Computed values

| Compound | Symmetry | Case | Theory | Remark | Density of states N(E) averaged over approximately E_F ± 0.4 eV [states/eV per atom] |
|---|---|---|---|---|---|
| rutile VO2 | P42/mnm | Mo substituting for V, 1 in 8 | HSE06 | doubtful: the cells may be in different spin or electronic states, so their differences needn't come from the stated change | 0.008 |